Computed values

intermediate of the aqueous In(OH)2(H2O)-PH2 + OH⁻ reaction (In–P cleavage, InP cluster model), 6 further explicit waters, etchant at 1 mol/L, hydrolysis; at this point: with the bond broken and no new group other than water on the metal by ωB97M-V/SMD//B3LYP-D4 → intrinsic atomic orbital charge on the central In 1.54 e, intrinsic atomic orbital charge on the leaving P -0.67 e